[r2SCAN] Ta2ZrC3 in P4/nmm, No. 129: density = 11.57 g/cm³, mean distance to the nearest neighbour = 2.222 Å, lattice constant a = 3.214 Å, lattice constant c = 13.59 Å, mean distance from the Zr site to its 6 nearest neighbours = 2.301 Å
[PBEsol] BaIr2P2 in I4/mmm: resistivity times mean free path, ρλ (along c) = 13.87 10⁻¹⁶ Ω m²